Simulation summary

Within hybrid DFT (HSE06), TbNd3K4Se8 in #166 (remark: 4f levels left out) is found to have a calculated band gap of 2.61 eV.